Calculated properties

C15H16N2O2 (space group P21)
functional: r2SCAN+rVV10
nearest neighbours (C–H): 1.08 Å
nearest neighbours (C–O): 1.22 Å
nearest neighbours (C–N): 1.33 Å
nearest neighbours (C–C): 1.38 Å

lanthanum copper oxysulfide (space group P4/nmm)
functional: DFT-r2SCAN
field gradient Vzz (S): -1.29 ×10²¹ V/m²
field gradient's asymmetry (S): 0.00
quadrupole coupling size (S): 2.17 MHz
highest NQR line (S): 1.09 MHz

InPF6 (space group R-3m)
functional: r2SCAN shifted to the HSE06 gap
onset of direct absorption at 1 per μm: 6.01 eV
computed onset above band gap: 0.32 eV
onset of direct absorption at 10 per μm: 6.19 eV
direct absorption at 589 nm: 0.00 per μm
efficiency of an ideal solar cell 0.5 μm thick by direct absorption: 0.0 %

Mn2NiTe2 (space group Ibam)
functional: r2SCAN+rVV10
computed band gap: 0.40 eV

PtFeLa2N (space group P4/mmm)
functional: DFT-r2SCAN
states at the Fermi level: 0.54 per eV per atom

C10H3Br2Cl2IN2 (space group P1)
functional: r2SCAN+rVV10
gap slope with pressure: -133 meV/GPa
computed gap slope with log volume: 1.41 eV
computed least direct gap slope with log volume: 1.13 eV
hydrostatic bulk modulus: 10.6 GPa

Na4RbBr5 (space group C2/m)
functional: r2SCAN+rVV10
electrons per atom (filled shells, Rb 4p): 6.0
band centre from the valence band top (filled shells, Rb 4p): -8.76 eV
electrons per atom (filled shells, Br 4p): 5.7
band centre from the valence band top (filled shells, Br 4p): -0.78 eV

Ga3VZr4 (space group I4/mcm)
functional: DFT-r2SCAN
states at the Fermi level per eV per atom of its element (Zr 4d): 0.75
states at the Fermi level per eV per atom of its element (V 3d): 0.58
states at the Fermi level per eV per atom of its element (Ga 4s): 0.011
states at the Fermi level per eV per atom of its element (Ga 4p): 0.18

TaRhGa2 (space group P4/mmm)
functional: DFT-r2SCAN
interband ε2 (0.5 eV): 27
interband ε2 (0.75 eV): 31
interband ε2 (1 eV): 37
interband ε2 (1.25 eV): 34
interband ε2 (1.5 eV): 29
interband ε2 (2 eV): 21

VW3(PO4)6 (space group P1)
functional: DFT-HSE06
sizes of the largest moments within atomic spheres (V): 1.55 μB
sizes of the largest moments within atomic spheres (W): 0.44 μB

CoRbFr2F6 (space group Immm)
functional: r2SCAN+U
energy above hull: 0.0 meV/atom
density: 5.88 g/cm³
formation energy with spin-orbit coupling: -2.725 eV/atom

Sc2AgZn (space group Cmcm)
functional: DFT-r2SCAN
remark: metallic, and in good metals electrons carry most of the heat
electronic thermal conductivity by Wiedemann Franz at 300 K: 22 W/(m K)
bulk over shear modulus: 2.30
longitudinal sound speed: 4.86 km/s
transverse sound speed: 2.55 km/s
mean sound speed: 2.85 km/s
Debye temperature: 317 K
minimum lattice thermal conductivity: 0.77 W/(m K)